Calculated properties

Within G0W0@ωB97X-D3(BJ)//ωB97X-D3(BJ), gaseous AlCl2(hmds) (name: (bis(trimethylsilyl)amido)dichloroaluminium) is found to have a vertical ionization energy from occupied level 1 (counted from the HOMO, degenerate levels as one) of 9.5 eV. Within a mean-field microkinetic model on r2SCAN+rVV10//rev-vdW-DF2 (worse than guessing on published processes), thermal ALD of MoSi<sub>2</sub> on Mo/Si-terminated tetragonal MoSi<sub>2</sub>(110) from MoCl<sub>4</sub>, then SiH<sub>4</sub>, then H<sub>2</sub> (doses: 10 Pa for 2 s then 100 Pa for 10 s then 100 Pa for 10 s, with 5 s purges) (remark: this model missed its lab check; no growth of MoSi2; that may be false, as this functional puts deposition too far uphill) is found to have a net Mo GPC at 100 °C of 0.00 atoms/nm² and a net Si GPC at 100 °C of 0.00 atoms/nm².